DFT results

| formula | case | method | remark | saddle-point energy with respect to the gaseous reactant [eV] |
|---|---|---|---|---|
| the reaction HI* → H* + I* on Ir(111) precovered with 7.8 Cl per nm² | 1.03 nm² cell | rev-vdW-DF2 | this method missed its lab check on clean surfaces' barriers; the search may have missed a lower arrangement of the layer; any barrier to entering the layer is left out | -0.14 |